When a neutral Se vacancy in ScGeSe3 (R-3) (under selenium-rich conditions) is calculated with HSE06+D3, the defect formation energy is 2.43 eV. We ran r2SCAN+rVV10 on a neutral Zn vacancy in ZnBe3Te4 (P3m1) (under zinc-rich conditions) and found that its defect formation energy is 1.72 eV. When a neutral N vacancy in Li2Mg2Hf3N6 (C2/m) (under nitrogen-rich conditions) is calculated with DFT (r2SCAN), the defect formation energy is 4.35 eV. We ran r2SCAN+rVV10 on a neutral Cu vacancy in CsCuMoTe4 (I-4) (Cu-rich) and found that its defect formation energy is 1.22 eV. When a neutral O vacancy in HfVO3 (R-3) (under oxygen-rich conditions) is calculated with DFT (r2SCAN), the defect formation energy is 6.51 eV. When a neutral Ni vacancy in Ca4Ni11FeO16 (P-1) (under nickel-rich conditions) is calculated with r2SCAN+U, the defect formation energy is 0.88 eV. When a neutral Te vacancy in LiMg4SbTe3 (R3m) (Te-rich) is calculated with r2SCAN+rVV10, the defect formation energy is 4.00 eV. We ran DFT (r2SCAN) on a neutral N vacancy in LaMoN3 (R3c) (N-rich) and found that its defect formation energy is 1.09 eV. We ran DFT (r2SCAN) on a neutral S vacancy in Ca3YS4 (Pmmm) (under sulfur-rich conditions) and found that its defect formation energy is 5.30 eV. When a neutral O vacancy in Sr4SnO6 (R-3c) (under oxygen-rich conditions) is calculated with DFT (r2SCAN), the defect formation energy is 5.08 eV. When a neutral O vacancy in LiBeVO4 (I-4) (under oxygen-rich conditions) is calculated with PBE0, the defect formation energy is 5.21 eV. We ran DFT (r2SCAN) on a neutral Nb vacancy in ScNb3O6 (P6322) (under niobium-rich conditions) and found that its defect formation energy is 3.80 eV. We ran r2SCAN+rVV10 on a neutral Te vacancy in Nd3SiTe2 (Immm) (under tellurium-rich conditions) and found that its defect formation energy is 4.36 eV. We ran r2SCAN+rVV10 on a neutral Te vacancy in chalcopyrite lithium indium telluride (under tellurium-rich conditions) and found that its defect formation energy is 2.17 eV. When a neutral O vacancy in Tl4RhRu3O14 (R-3m) (under oxygen-rich conditions) is calculated with DFT (r2SCAN), the defect formation energy is 0.52 eV. We ran DFT (r2SCAN) on a neutral Cu vacancy in CuAlSi2As4 (Pmn21) (under copper-rich conditions) and found that its defect formation energy is 0.58 eV.